Calculated properties

With r2SCAN, we obtain for an O atom (bonded to 1 In and 2 Zn; 2.79 Å from the defect) at interstitial H (charge +1; as a hydroxyl; nearest metals Ga at 2.3 Å, Zn at 2.4 Å, Zn at 2.5 Å, Zn at 2.5 Å and Ga at 2.9 Å) in low-density a-InGaZnO4 model with ρ = 5.53 g·cm⁻³ (remark: not checked against measurements; a learned potential made the glass; without the cell's charged background, about 0.2 eV higher per unit of positive charge; with the core hole its sign may differ) an initial-state O 1s binding energy relative to the average for oxygen in the defect-free film of -0.11 eV and a change in the atom's initial-state O 1s binding energy on introducing the defect of 0.60 eV.
Calculations on an O atom (bonded to 3 Ga; 3.42 Å from the defect) at interstitial H (charge -1; as H on metal; nearest metals Ga at 1.6 Å, Ga at 1.6 Å, Ga at 2.5 Å, Ga at 3.1 Å and Ga at 3.3 Å) in amorphous In-Ga-Zn oxide (In:Ga:Zn = 1:4:1) with r2SCAN (remark: not checked against measurements; a learned potential made the glass; usually not the lowest form at this charge; includes a lasting rearrangement of the glass; without the cell's charged background, about 0.2 eV higher per unit of positive charge; with the core hole its sign may differ) yield an initial-state O 1s binding energy relative to the average for oxygen in the defect-free film of -0.27 eV and a change in the atom's initial-state O 1s binding energy on introducing the defect of -0.06 eV.
With r2SCAN, we obtain for an O atom (bonded to 2 In and 1 Ga; 3.17 Å from the defect) at an O vacancy (charge +2; the missing O was bonded to 3 In and 1 Ga; nearest metals In at 2.3 Å, In at 2.4 Å, Ga at 2.4 Å, In at 2.5 Å and Ga at 3.7 Å) in amorphous In-Ga-Zn oxide (In:Ga:Zn = 3:2:1) (remark: not checked against measurements; a learned potential made the glass; without the cell's charged background, about 0.2 eV higher per unit of positive charge; with the core hole its sign may differ) an initial-state O 1s binding energy relative to the average for oxygen in the defect-free film of -0.34 eV and a change in the atom's initial-state O 1s binding energy on introducing the defect of 0.29 eV.
With r2SCAN, we obtain for an O atom (bonded to 3 In; to 4 In without the defect; 1.98 Å from the defect) at an O vacancy (charge +2; the missing O was bonded to 3 In and 1 Ga; nearest metals In at 2.0 Å, In at 2.0 Å, Ga at 2.2 Å, In at 2.6 Å and Ga at 3.7 Å) in a-InGaO (In:Ga = 3:1) (remark: not checked against measurements; a learned potential made the glass; without the cell's charged background, about 0.2 eV higher per unit of positive charge; with the core hole its sign may differ) an initial-state O 1s binding energy relative to the average for oxygen in the defect-free film of 0.13 eV and a change in the atom's initial-state O 1s binding energy on introducing the defect of -0.14 eV.
Calculations on an O atom (neighbours Ga at 1.83 Å (which has 4 O), Ga at 1.85 Å (3 O), Zn at 1.99 Å (4 O); 3.44 Å from the defect) at an O vacancy holding one H (charge -1; as H on metal; the missing O was bonded to 2 Ga and 1 Zn; nearest metals Ga at 1.4 Å, Ga at 2.0 Å, Zn at 2.0 Å, Ga at 3.3 Å and Ga at 3.5 Å) in a-GaZnO (Ga:Zn = 1:1) with r2SCAN (remark: not checked against measurements; a learned potential made the glass; metals trap two of the electrons; includes a lasting rearrangement of the glass; without the cell's charged background, about 0.2 eV higher per unit of positive charge; with the core hole its sign may differ) yield an initial-state O 1s binding energy relative to the average for oxygen in the defect-free film of -0.18 eV and a change in the atom's initial-state O 1s binding energy on introducing the defect of -0.31 eV.
Calculations on an O atom (bonded to 1 In and 2 Ga; 1.56 Å from the defect) at interstitial H (charge +1; as a hydroxyl; nearest metals Ga at 2.3 Å, Zn at 2.4 Å, Zn at 2.4 Å, Ga at 2.7 Å and Zn at 2.7 Å) in amorphous oxide with a metal composition of In:Ga:Zn = 1:3:2 with r2SCAN (remark: not checked against measurements; a learned potential made the glass; without the cell's charged background, about 0.2 eV higher per unit of positive charge; with the core hole its sign may differ) yield an initial-state O 1s binding energy relative to the average for oxygen in the defect-free film of 0.16 eV and a change in the atom's initial-state O 1s binding energy on introducing the defect of 0.49 eV.
Calculations on an O atom (bonded to 1 In, 1 Ga and 1 Zn; 3.04 Å from the defect) at an O vacancy (charge +2; the missing O was bonded to 2 Ga and 2 Zn; nearest metals Ga at 2.1 Å, Zn at 2.2 Å, Zn at 2.4 Å, Ga at 2.4 Å and Zn at 3.2 Å) in amorphous In-Ga-Zn oxide (In:Ga:Zn = 2:1:3) with r2SCAN (remark: not checked against measurements; a learned potential made the glass; without the cell's charged background, about 0.2 eV higher per unit of positive charge; with the core hole its sign may differ) yield an initial-state O 1s binding energy relative to the average for oxygen in the defect-free film of -0.26 eV and a change in the atom's initial-state O 1s binding energy on introducing the defect of 0.06 eV.
Calculations on an O atom (bonded to 1 In and 3 Zn; to 4 Zn without the defect; 2.95 Å from the defect) at an O vacancy (charge +2; the missing O was bonded to 1 In and 2 Zn; nearest metals Zn at 2.2 Å, In at 2.2 Å, Zn at 2.2 Å, Zn at 2.5 Å and Zn at 2.8 Å) in a-InZnO (In:Zn = 1:3) with r2SCAN (remark: not checked against measurements; a learned potential made the glass; without the cell's charged background, about 0.2 eV higher per unit of positive charge; with the core hole its sign may differ) yield an initial-state O 1s binding energy relative to the average for oxygen in the defect-free film of 0.30 eV and a change in the atom's initial-state O 1s binding energy on introducing the defect of -0.01 eV.